Computed values

crystal & system & theory & remark & CBM depth below vacuum [eV] \\
\hline
GeSb2Te4 & sheet & GGA-PBE & doubtful & 4.8 \\
InSe & sheet & HSE06@PBE & - & 4.3 \\
WSSe & isolated sheet & GGA-PBE & doubtful & 3.4 \\
YTe2I2 & isolated sheet & r²SCAN & - & 4.5 \\
InGaTe2 & sheet & optB88-vdW & doubtful & 4.1 \\
InTe & isolated sheet, ε_biax = +2% in plane & GGA-PBE & - & 4.3 \\
Mg2SnBr6 & isolated sheet, ε_biax = -0.8% in plane & HSE03 & - & 3.2 \\
WMoS4 & isolated sheet, ε_biax = -1% in plane & GGA-PBEsol & - & 4.0 \\
TiSnS4 & sheet & SCAN & - & 6.4 \\
GeSb2Se2Te2 & isolated sheet, -0.75% uniaxial strain along the shortest lattice vector & rVV10 & doubtful & 5.6 \\
SnSSe & isolated sheet, ε_biax = +2% in plane & SCAN & doubtful & 5.5 \\
ZrSnS2Se2 & isolated sheet & r²SCAN & - & 6.2 \\
InGaSeTe & isolated sheet & GGA-PBEsol & doubtful & 3.7 \\
WSe2 & sheet & GGA-PBE & - & 3.5 \\
BiSbTe3 & isolated sheet, ε_biax = +1.5% in plane & LDA & - & 4.8 \\
WMoSe4 & isolated sheet & HSE06@PBE & - & 3.4 \\
GeSnSe4 & isolated sheet & WC & - & 5.5 \\
PtSe2 & isolated sheet, uniaxial strain of +4% in the sheet plane, transverse to the shortest primitive vector, no Poisson relaxation & LDA & - & 4.7 \\
CaSn3O4 & isolated sheet, ε_biax = +1% in plane & PBEsol+D3(BJ) & doubtful & 2.6 \\
GaN & isolated sheet & HSE06@PBE & - & 2.5 \\
Sb2Se2Te & sheet & GGA-PBEsol & doubtful & 4.3 \\
SnGeBi4Te8 & sheet, +1% uniaxial strain in its plane, at right angles to a shortest lattice vector & HSEsol & doubtful & 5.0 \\